Calculated properties

[r2SCAN+rVV10 with HSE06 band edges] P-3m1 Zr5Te6(10-11) on F-43m CdS(110) (remark: this method failed a lab check: a barrier's change between two metals on one substrate): Schottky barrier height for electrons = -0.128 eV, Schottky barrier height for holes = 2.24 eV
[r2SCAN+rVV10] Pnma K2SO4(100) on R-3m Sb2Te3(0001): work of separation = 0.156 J m⁻², shortest nearest-neighbour distance across the interface = 3.23 Å, interface dipole potential = -0.294 eV
[r2SCAN+rVV10] c-BN(110) covered by V₃Sn(110): shortest nearest-neighbour distance across the interface = 2.01 Å, interface dipole potential = -1.36 eV
[r2SCAN+rVV10] P-6m2 NbN(10-12) on Fm-3m CsF(100): shortest nearest-neighbour distance across the interface = 2.26 Å, interface dipole potential = 2.69 eV